hybrid DFT (HSE06) run on Y2C3N6 [C2/m] finished: volume = 13 Å³ per atom
hybrid DFT (HSE06) run on Zn7S5SeTe [R3m] finished: density of states within about 0.4 eV of the Fermi level = 0.098 states/eV per atom
DFT (r2SCAN) run on CrMn2Ni [Fm-3m] finished: density of states within about 0.2 eV of the Fermi level = 0.451 states/eV per atom, mean Fermi velocity = 2.048 10⁵ m/s, spin polarisation near the Fermi level = 77.20 %, largest spin moment on one atom = 3.907 μB
EAM (force field) run on NiCu3Ag2 [P-3m1] finished: lowest optical phonon at the zone centre (negative if imaginary) = 42.54 cm⁻¹
WC run on ε-Ti2N, +1.5% strain along the [110] axis, no transverse cell relaxation finished: density of states within about 0.2 eV of the Fermi level = 0.500 states/eV per atom
PET-MAD-S 1.6 (machine-learned potential) run on YPdIn [P-62m] finished: volume = 22 Å³ per atom
MS1 run on BaRu2C2 [I4/mmm], with the lattice vectors of BaFe2C2 finished: density of states within about 0.2 eV of the Fermi level = 0.670 states/eV per atom
WC run on Ag3ZnAl6 [P-3m1] (remark: doubtful) finished: density of states within about 0.2 eV of the Fermi level = 0.301 states/eV per atom